Q: What does r2SCAN meta-GGA give for TiSiO4 (I-4) (remark: doubtful: it includes the strain energy of another functional's geometry)?
A: The mixing enthalpy with respect to I-42d SiO2 and I-42d TiO2 is 12.31 meV per atom.